Computed values

| Crystal | Space group | System | Theory | Remark | Electron affinity [eV] | experiment |
|---|---|---|---|---|---|---|
| KGeTe3(001) slab | P-1 | 6.5-Å-thick slab | HSEsol+SOC | - | 3.32 | - |
| GaInAs2 | Pmc21 | (110) surface, 10.7 Å film | HSE06 | - | 3.89 | - |
| Bi2SSe2 | - | Va(Se)^0 (3-fold site) in a sheet, 35 atoms per supercell | PBEsol | doubtful | 5.10 | - |
| CaBi2O4(010) slab | Fdd2 | 8.9-Å-thick slab | HSE06 | - | 2.20 | - |
| AlB2P2As(100) slab | C2 | 10.3-Å-thick slab | PBEsol | - | 4.43 | - |
| Mg8SiSn3 | Pm-3m | (111) surface, 7.7 Å film | r2SCAN | - | 2.80 | - |
| SrCuBi(11-20) slab | R3m | 9.1-Å-thick slab | HSE06 | - | 3.11 | - |
| Zr2Sn3S7Se3 | Cm | sheet, 2 layers | r²SCAN+D3(BJ) | - | 5.39 | - |
| CuAsF5 | C2/c | two-dimensional structure, 1L nanosheet | r²SCAN+D4 | not the ground state | 6.88 | - |
| HfO2(100) slab | P4_2/nmc | 8.9-Å-thick slab | optB88-vdW | - | 2.20 | HfO2 (phase not stated): electron affinity = 2.5 eV |
| Cd3HgO4(010) slab | Pmn2_1 | 12.7-Å-thick slab | r²SCAN+D3(BJ)-ATM | - | 5.61 | - |
| CsKNa2Te2(10-10) slab | P-3m1 | 4.6-Å-thick slab | PBEsol | - | 2.15 | - |
| Sr4HgPb2(0001) slab | R-3m | 9.2-Å-thick slab | HSE06 | - | 2.23 | - |
| In3Te2 | - | (11-20) film, about 9 Å thick, with Sc for the outermost In | PBEsol | - | 3.75 | - |
| ScTaO4(100) slab | Pmn2_1 | 7.8-Å-thick slab | PBEsol | - | 2.88 | - |
| MgPb3S3Se(010) slab | Cm | 8.2-Å-thick slab | LDA | - | 3.55 | - |
| barite-type KBF4(100) slab | - | 8.6-Å-thick slab | PBEsol | - | 0.98 | - |
| HfSi2C3(100) slab | Imm2 | 6.4-Å-thick slab | HLE16 | - | 4.02 | - |
| BaCaAs2(11-20) slab | P-6m2 | 14.2-Å-thick slab | HISS+SOC | - | 2.62 | - |
| Al2SbBi(110) slab | I-42d | 13.3-Å-thick slab | vdW-DF2 | - | 3.82 | - |
| Zr2NiS4(010) slab | Cm | 7.3-Å-thick slab | r2SCAN | - | 4.08 | - |
| InGa2Sb3 | Cmc21 | (110) surface, 8.6 Å film | r2SCAN | - | 3.73 | - |
| KAs2(010) slab | C2/m | 10.9-Å-thick slab | TM | - | 3.04 | - |
| GeGaSbSe | P3m1 | two-dimensional structure, 1L nanosheet | LDA | - | 4.24 | - |